Within r²SCAN, ordered Al0.5Ga0.5N (space group P3m1) (under 3 GPa) is found to have a mean atomic volume of 10.8 Å³ per atom. Zr3Ru2Pt (space group P4/mmm) (+3% biaxial strain in the (001) plane) was studied in HSE, where its density of states within about 0.2 eV of the Fermi energy equals 0.514 states/eV per atom. Mn4CoAl5 (space group P4/mmm) (+1% biaxial strain in the (001) plane, other dimensions held) was studied in WC, where its magnetic moment equals 0.95 Bohr magnetons per atom. Within WC, Sr3Sc2O6 (space group I4/mmm) is found to have an orientationally averaged effective hole mass (harmonic average) of 1.246 m_0.